Compound	Space group	Method	Reflectivity at 450 nm [%]	Reflectivity at 550 nm [%]	Reflectivity at 633 nm [%]	Reflectivity at 650 nm [%]
tetragonal Y2Cu2Bi	P4/mbm, No. 127	r2SCAN meta-GGA	50	52	52	53